Within r2SCAN, Zn solute at the (11-24)[1-100] symmetrical tilt grain boundary in hcp Ru (solute coverage of one atom per 0.65 nm²) (remark: this method missed its lab check) is found to have a lowest segregation energy, referenced to a substitutional site in bulk Ru (negative values favour segregation) of -0.74 eV.